[PBEsol] MgCdZnSe3 [#44]: B_0 = 54 GPa
[AM05] VCrO2 [#166] (remark: not the ground state): V/N = 10.2 A^3/atom
[LDA] Pb5Ge2Si3 [#44], fixed Sn5Ge2Si3 cell: D(E) averaged from about 0.2 eV below to about 0.2 eV above E_F = 0.170 states/eV per atom
[PBEsol] ScTiB4 [#191]: resistivity–mean free path product in the basal plane = 10.53 10⁻¹⁶ Ω m², ρλ along the c-axis = 12.51 10⁻¹⁶ Ω m², ν_H = 0.113, polycrystalline P-wave velocity = 11.50 km s⁻¹, v_t (polycrystal) = 7.595 km s⁻¹, θ_D from the mean sound velocity = 1187 K [experimental value: Sc0.5Ti0.5B2 (alloy, P6/mmm): Debye temperature 1060 K (calorimetric)]
[r2SCAN] Na2CdZn3AlGaO8 [#1]: V/N = 12.7 A^3/atom
[MEAM (force field)] B2 CoFe [Pm-3m] (remark: without LO-TO splitting): highest phonon wavenumber at q = 0 (without LO–TO splitting) = 287 cm⁻¹
[HSE06] zeta′-Au5Sn, P = 15 GPa: D(E) averaged from about 0.2 eV below to about 0.2 eV above E_F = 0.190 states/eV per atom
[MACE-MPA-0 (machine-learned potential)] HfWO4 [I41md]: B_0 = 207 GPa
[MACE-MPA-0+D3(BJ) (machine-learned potential)] Zn2Ge3O8 [#12]: B_0 = 146 GPa
[HSE06] Nb2WMo2 [#139]: calculated bandgap = 0.00 eV
[r2SCAN+SOC] Sc3SbBi2 [#164]: V/N = 26.5 A^3/atom
[RPA@r2SCAN] NaSnGaF6 [P312]: E_f = -2.67 eV/atom
[r2SCAN] CsRbGaInO4 [#10]: mean bond length between the Ga site and its 6 nearest neighbours = 2.113 Å
[rVV10] δ-Sb2Te, under biaxial strain of +0.75% in the (10-10) plane: D(E) averaged from about 0.2 eV below to about 0.2 eV above E_F = 0.063 states/eV per atom, strain-induced change in total energy = 0.637 meV per atom, ⟨σ_∥⟩ (tension positive) = 0.393 GPa
[HSE06] GdInAl3 [#107] (remark: not the ground state): D(E) averaged from about 0.2 eV below to about 0.2 eV above E_F = 0.453 states/eV per atom, spin polarization near the Fermi level = -1.83 %, elastic tensor component C11 = 67.16 GPa, elastic tensor component C12 = 70.83 GPa, elastic tensor component C13 = 59.75 GPa, elastic tensor component C33 = 96.90 GPa
[r2SCAN] WTaAl2 [#65]: E_f = -0.09 eV/atom